aluminum nitride, -0.8% biaxial strain in the (0001) plane by GW (G0W0@LDA) => computed E$_{gap}$ 6.2 eV [lab value: unstrained AlN (wurtzite, P63mc): band gap = 6.2 eV (298 K)]
ordered Cd$_{0.5}$Zn$_{0.5}$Te (P3m1, #156), +2% biaxial strain in the (0001) plane by PBE => computed E$_{gap}$ 0.6 eV
zinc metasilicate (Cm, #8) by HSE06@PBE => computed E$_{gap}$ 2.7 eV
ordered In$_{0.75}$Al$_{0.25}$As (Pmm2, #25), on the lattice of In3AlP4 by PBE+D3(BJ) => computed E$_{gap}$ 0.6 eV
GeSb$_2$SeTe$_3$ (Imm2, #44) by HSEsol => computed E$_{gap}$ 0.0 eV
AuBiSn2 (P-3m1) by r2SCAN => computed E$_{gap}$ 0.0 eV
Hf$_2$VSiO$_8$ (P$\bar{4}$m2, #115), at 1.5 GPa by r2SCAN => computed E$_{gap}$ 0.0 eV
zirconium disulfide, 2D sheet, +3% biaxial strain in its plane by HSE06@PBE => computed E$_{gap}$ 2.0 eV